| Compound | Symmetry | System | Functional | Remark | Result |
|---|---|---|---|---|---|
| (110)-oriented EuB6 surface | Pm-3m, cubic | d_slab = 5.8 Å | r²SCAN+rVV10 | doubtful | average DOS within approximately ±0.2 eV of the Fermi level 0.414 states/eV per atom; spin polarization ratio near the Fermi energy 62.79 % |
| 2H-TaS2 | - | two-dimensional structure, 3-layer-thick film | PBE+D3(BJ) | - | cleavage energy Ecl 0.59 J/m² |
| NiAl7 | P-6m2, hexagonal | - | PET-OMat-S (machine-learned potential) | - | lowest zone-centre optic mode frequency (negative when imaginary) 21.28 cm-1 |
| MgHfTiO5 | Amm2, orthorhombic | - | MACE-MPA-0+D3(BJ) (machine-learned potential) | - | VRH shear modulus G 66.60 GPa; Hill-averaged Young's modulus 173.8 GPa; max. Γ phonon freq. (computed cell) 730.7 cm-1; Poisson's ratio (Voigt–Reuss–Hill average) 0.304; longitudinal sound velocity vl (polycrystalline) 6.544 km s⁻¹; vt (polycrystal) 3.469 km s⁻¹ |
| HfZr2TiO8 | C222, orthorhombic | vanadium-for-Zr substitution, 16.7% V-doped | PBEsol | - | cell parameter a 5.530 Å; b-axis lattice constant 10.29 Å; unit-cell edge length c 5.535 Å; average distance from the dopant site to its 6 nearest neighbors 1.959 Å; per-atom volume change ΔV/V0 -2.002 % |
| LiAg2 | P-3m1, trigonal | - | PBEsol | - | average DOS within approximately ±0.2 eV of the Fermi level 0.288 states/eV per atom; average band velocity magnitude at EF 10.91 10⁵ m/s |
| Au4Ga7Al | Amm2, orthorhombic | neutral point defect V(Au) (next to 2 Al and 6 Ga), 24-atom host supercell | AM05 | - | average DOS within approximately ±0.4 eV of the Fermi level 0.333 states/eV per atom |
| cubic K3Sb | Fm-3m, cubic | neutral point defect V(K) (next to 4 K and 4 Sb), supercell of 32 atoms, under potassium-rich conditions | PET-OMat-S (machine-learned potential) | - | formation energy E_f -0.04 eV |